Calculated properties

alpha-NaAlO2 (R-3m), neutral vacancy on the Al sublattice (V_Al), biaxially strained by +1.2% in the (0001) plane (ordered-cell indices), supercell of 28 atoms; DFT-PBE; mean outward NN displacement Δr around the defect 0.185 angstrom; maximum host-atom displacement 0.200 angstrom
ScGa2AlO6 (Cm), neutral Ga vacancy (site 1 of 2), 30-atom cell; DFT-PBEsol; mean outward NN displacement Δr around the defect 0.230 angstrom; maximum host-atom displacement 0.351 angstrom